Simulation summary

Ca4YSe5 (110) surface (space group No. 139), 11.6 Å thick film; PET-MAD-S 1.6 (machine-learned potential); surface energy per unit area: 0.45 J/m2